First-principles data

Crystal & System & Theory & Remark & Initial-state Zn 1s core-level binding energy shift relative to the Zn average in the defect-free film [eV] & Initial-state Zn 1s core-level shift (CLS) from the same atom's binding energy in the pristine structure [eV] \\
\hline
amorphous oxide of In and Zn in the atomic ratio 1:2 & Zn atom (bonded to 4 O; 3.22 Å from the defect) at an O vacancy with two H 4.1 and 4.2 Å away (charge 0; as two H on metals; the missing O was bonded to 4 In; the metals nearest to the vacant site are In at 2.3 Å, In at 2.6 Å, In at 2.6 Å, In at 2.8 Å and Zn at 3.0 Å) & r2SCAN & not checked against measurements; a learned potential made the glass; with the core hole its sign may differ & 0.50 & -0.13 \\